First-principles data

| Compound | Symmetry | Case | measured | Method | Result |
|---|---|---|---|---|---|
| BaLaAu2Sn2 intermetallic | C2/m | - | - | BEEF-vdW | V/N 29.7 Å3/atom |
| silicon(IV) fluoride (SiF4) | I-43m | at a pressure of 2 GPa | SiF4 (I-43m) at ambient pressure: a = 5.41 Å (128 K); SiF4 (cubic, I-43m) at ambient pressure: density = 2.12 g/cm³ | HSE06+D3 | a 5.156 angstrom; D_calc 2.522 g/cm^3; nearest-neighbor distance averaged over all atoms 1.562 angstrom; distance from silicon to the closest atom in its first coordination shell 1.562 angstrom; maximum first-shell Si–neighbour separation r_max 1.562 angstrom |